DFT results

Crystal & Symmetry & Functional & Volume [Å^3/atom] \\
\hline
GeSi3O8 & C2/m, monoclinic & PET-MAD-S 1.6 (machine-learned potential) & 8.2 \\